Computed values

We ran DFT (PBE) on a bismuth-on-germanium substitution (Bi_{Ge}) in Ge3N4 (No. 220) (sublattice concentration 1/12) (remark: doubtful: the moment doesn't fit the electron count, so bands are partly filled on this k-mesh) and found that its total spin magnetic moment of the cell is 0.777 μB and its maximum spin magnetic moment on a single atom is 0.109 μB.

When the (110) surface of rock-salt LaTe (Fm-3m) (9.0 Å film) is calculated with rVV10, the work function Φ is 3.1 eV.

We ran revPBE+D3(BJ) on a (11-20)-oriented ordered CdS0.5Se0.5 surface (No. 156) (8.6 Å thick film) and found that its ionization energy is 5.9 eV.

When GaInO3 (No. 8) is calculated with DFT (PBE), the formation energy per atom is -1.6 eV per atom.

We ran RPBE on a neutral hydrogen interstitial defect (H_{i}) in ordered Mg1.5Zn0.5In (No. 189) (supercell size: 36 atoms, reference: pure elements) (remark: doubtful: it includes the strain energy of another functional's geometry) and found that its formation enthalpy is 0.5 eV.

We ran DFT (PBEsol) on a (010)-oriented RuVO4 surface (No. 65) (13.1 Å thick film) and found that its work function Φ is 6.4 eV.

We ran PBE0 on CaAs2O6 (No. 162) and found that its theoretical maximum gap around the Fermi energy is 6.409 eV and its theoretical energy of the lowest unoccupied state relative to the highest occupied state is 6.409 eV.

We ran rVV10 on a neutral vacant tellurium site (Va_{Te}) (next to 3 Nb) in NbMoTe4 (No. 187) (supercell size: 24 atoms, reference: pure elements) and found that its formation enthalpy is 1.8 eV.

When the (0001) surface of hcp Pb (P63/mmc) (8.9 Å film) is calculated with DFT (PBE), the work function Φ is 4.1 eV. As measured, Pb (Fm-3m) has a work function of 3.97 eV (photoelectric).

When a neutral vacant aluminum site (Va_{Al}) (site 2 of 2) in Sc3InAl2N6 (No. 5) (36 atoms/cell) is calculated with DFT (r2SCAN), the average outward displacement of the defect's nearest neighbors is 0.169 Å and the largest displacement magnitude among host-lattice atoms is 0.192 Å.

When a (010)-oriented ordered GaAs0.2Sb0.8 surface (No. 8) (6.4 Å thick film) is calculated with DFT (LDA) (remark: doubtful: it includes the strain energy of another functional's geometry), the specific surface energy is 0.7 J/m².

We ran DFT (PBE) on the (100) surface of Ga3PAs2 (Imm2) (3.9 Å film) and found that its electron affinity χ is 3.5 eV.

We ran DFT (r2SCAN) on HfSiO4 (No. 65) and found that its unit-cell parameter a is 6.309 Å, its b is 6.500 Å and its cell length c is 2.949 Å.

When TaW2MoSe8 (No. 25) is calculated with r2SCAN+rVV10, the density of states within about 0.4 eV of the Fermi energy is 0.308 states/eV per atom.

We ran DFT (PBE) on a neutral vacant silicon site (Va_{Si}) (site 4 of 6) in Si6Ge5Sn (No. 156) (36 atoms/cell) and found that its average outward displacement of the defect's nearest neighbors is -0.530 Å and its largest displacement magnitude among host-lattice atoms is 1.977 Å.

We ran PET-OMat-S (machine-learned potential) on a neutral Se-on-S antisite (site 5 of 5) in Mg3Zn3S5Se (P3m1) (36-atom cell, from the pure elements) and found that its formation enthalpy is 0.2 eV.